Calculated properties

Pb4CdS3Se2 (space group R3m) was studied in MACE-MPA-0 (machine-learned potential), where its elastic constant C44 equals 24.95 GPa, its VRH Poisson's ratio equals 0.335, its longitudinal acoustic velocity (polycrystalline average) equals 3.138 km/s, its polycrystalline transverse sound velocity equals 1.564 km/s and its θD from the mean sound velocity equals 174.2 K.
Within DFT (PBEsol), LuAuO (space group P4/nmm) is found to have an elastic constant C44 of 19.37 GPa, a VRH Poisson's ratio of 0.351, a longitudinal acoustic velocity (polycrystalline average) of 3.370 km/s, a polycrystalline transverse sound velocity of 1.616 km/s and a θD from the mean sound velocity of 212.7 K.
Within HISS, RhZn2Al6 (space group P-62m) is found to have an elastic constant C44 of 17.00 GPa, a VRH Poisson's ratio of 0.321, a longitudinal acoustic velocity (polycrystalline average) of 5.639 km/s, a polycrystalline transverse sound velocity of 2.894 km/s and a θD from the mean sound velocity of 388.4 K.
YInN2 (space group I-42d) was studied in MACE-MPA-0 (machine-learned potential), where its elastic constant C44 equals 52.32 GPa, its VRH Poisson's ratio equals 0.362, its longitudinal acoustic velocity (polycrystalline average) equals 5.087 km/s, its polycrystalline transverse sound velocity equals 2.364 km/s and its θD from the mean sound velocity equals 305.4 K.
Within PET-OMAD-S (machine-learned potential), Cd2Zn4S3Se3 (space group P3m1) is found to have an elastic constant C44 of 21.09 GPa, a VRH Poisson's ratio of 0.326, a longitudinal acoustic velocity (polycrystalline average) of 4.338 km/s, a polycrystalline transverse sound velocity of 2.205 km/s and a θD from the mean sound velocity of 260.5 K.
LuSc2N (space group R-3m) was studied in HSE06 hybrid DFT, where its elastic constant C44 equals -6.01 GPa.
SnAu2InSb2 (space group P-4m2) was studied in PET-OMat-S (machine-learned potential) (remark: doubtful: the cell is unstable against strain in DFT), where its elastic constant C44 equals 5.24 GPa, its VRH Poisson's ratio equals 0.440, its longitudinal acoustic velocity (polycrystalline average) equals 2.902 km/s, its polycrystalline transverse sound velocity equals 0.947 km/s and its θD from the mean sound velocity equals 107.9 K.
Within DFT (PBEsol), InGa6As7 (space group R3m) is found to have an elastic constant C44 of 34.76 GPa, a VRH Poisson's ratio of 0.252, an empirical Vickers hardness estimate of 5.919 GPa, a longitudinal acoustic velocity (polycrystalline average) of 4.701 km/s, a polycrystalline transverse sound velocity of 2.706 km/s and a θD from the mean sound velocity of 312.6 K.
Within PET-OMAD-S (machine-learned potential), Zn3Mg3Se5Te (space group P3m1) is found to have an elastic constant C44 of 14.77 GPa, a VRH Poisson's ratio of 0.338, a longitudinal acoustic velocity (polycrystalline average) of 4.149 km/s, a polycrystalline transverse sound velocity of 2.055 km/s and a θD from the mean sound velocity of 234.2 K.
Within PET-OMAD-S (machine-learned potential), In4PAs2Sb (space group P-4m2) is found to have an elastic constant C44 of 31.71 GPa, a VRH Poisson's ratio of 0.306, an empirical Vickers hardness estimate of 3.495 GPa, a longitudinal acoustic velocity (polycrystalline average) of 3.899 km/s, a polycrystalline transverse sound velocity of 2.060 km/s and a θD from the mean sound velocity of 223.2 K.
Fe2Pd (space group Fd-3m) was studied in DFT (PBEsol), where its elastic constant C44 equals 109.1 GPa, its highest spin magnetic moment among all atomic sites equals 2.276 μ_B, its VRH Poisson's ratio equals 0.291, its longitudinal acoustic velocity (polycrystalline average) equals 5.774 km/s, its polycrystalline transverse sound velocity equals 3.134 km/s and its θD from the mean sound velocity equals 451.4 K.
Within MACE-MPA-0 (machine-learned potential), LaRhAsO (space group P4/nmm) is found to have an elastic constant C44 of 36.94 GPa, a VRH Poisson's ratio of 0.310, a longitudinal acoustic velocity (polycrystalline average) of 4.465 km/s, a polycrystalline transverse sound velocity of 2.344 km/s and a θD from the mean sound velocity of 297.6 K.
Within DFT (PBEsol), PdAgZnIn (space group F-43m) is found to have an elastic constant C44 of 48.95 GPa and a VRH Poisson's ratio of 0.422.
Within PET-OMat-S (machine-learned potential), AgCd2GaS4 (space group I-42m) is found to have an elastic constant C44 of 24.88 GPa, a VRH Poisson's ratio of 0.349, a longitudinal acoustic velocity (polycrystalline average) of 4.193 km/s, a polycrystalline transverse sound velocity of 2.019 km/s and a θD from the mean sound velocity of 233.9 K.
Within SevenNet-0 (machine-learned potential), Zr2GaN (space group R-3m) is found to have an elastic constant C44 of 51.79 GPa, a VRH Poisson's ratio of 0.354, a longitudinal acoustic velocity (polycrystalline average) of 5.411 km/s, a polycrystalline transverse sound velocity of 2.574 km/s and a θD from the mean sound velocity of 338.4 K.
Within MACE-MPA-0 (machine-learned potential), Zr4NiSi (space group I422) is found to have an elastic constant C44 of 58.64 GPa, a VRH Poisson's ratio of 0.311, a longitudinal acoustic velocity (polycrystalline average) of 5.208 km/s, a polycrystalline transverse sound velocity of 2.730 km/s and a θD from the mean sound velocity of 341.0 K.
Within PET-OMat-S (machine-learned potential), Zr3NbSi2C2 (space group P3m1) is found to have an elastic constant C44 of 111.5 GPa, a VRH Poisson's ratio of 0.260, a longitudinal acoustic velocity (polycrystalline average) of 6.800 km/s, a polycrystalline transverse sound velocity of 3.873 km/s and a θD from the mean sound velocity of 512.1 K.
Within PET-MAD-S 1.6 (machine-learned potential), Cs2InScS4 (space group P-3m1) is found to have an elastic constant C44 of 22.36 GPa, a VRH Poisson's ratio of 0.286, a longitudinal acoustic velocity (polycrystalline average) of 4.305 km/s, a polycrystalline transverse sound velocity of 2.356 km/s and a θD from the mean sound velocity of 262.6 K.
Sc4AlN5 (space group I4/m) was studied in PET-OMAD-S (machine-learned potential), where its elastic constant C44 equals 167.8 GPa, its VRH Poisson's ratio equals 0.198, its longitudinal acoustic velocity (polycrystalline average) equals 9.851 km/s, its polycrystalline transverse sound velocity equals 6.046 km/s and its θD from the mean sound velocity equals 903.7 K.
Within PET-OMAD-S (machine-learned potential), GaAl3B2P6 (space group P3m1) is found to have an elastic constant C44 of 46.27 GPa, a VRH Poisson's ratio of 0.272, an empirical Vickers hardness estimate of 7.950 GPa, a longitudinal acoustic velocity (polycrystalline average) of 7.650 km/s, a polycrystalline transverse sound velocity of 4.283 km/s and a θD from the mean sound velocity of 549.1 K.
Ti6IrPd (space group I4/mmm) was studied in PET-OMat-S (machine-learned potential), where its elastic constant C44 equals 88.56 GPa, its VRH Poisson's ratio equals 0.326, its longitudinal acoustic velocity (polycrystalline average) equals 5.280 km/s, its polycrystalline transverse sound velocity equals 2.685 km/s and its θD from the mean sound velocity equals 354.5 K.
MgHgS2 (space group R-3m) was studied in vdW-DF-C09, where its elastic constant C44 equals -7.04 GPa.
Within DFT-LDA, GeGaSbSe (space group P3m1) is found to have an elastic constant C44 of 19.82 GPa and a VRH Poisson's ratio of 0.243.
Within SevenNet-0 (machine-learned potential), Ca2Al3Ge (space group P-6m2) (remark: doubtful: it relaxed to a cell whose proportions differ from the given one's by over 8%) is found to have an elastic constant C44 of 17.11 GPa, a VRH Poisson's ratio of 0.325, a longitudinal acoustic velocity (polycrystalline average) of 4.603 km/s, a polycrystalline transverse sound velocity of 2.344 km/s and a θD from the mean sound velocity of 272.2 K.